According to HSE06@PBE, RbO [Immm] has a calculated electronic band gap of 3.51 eV.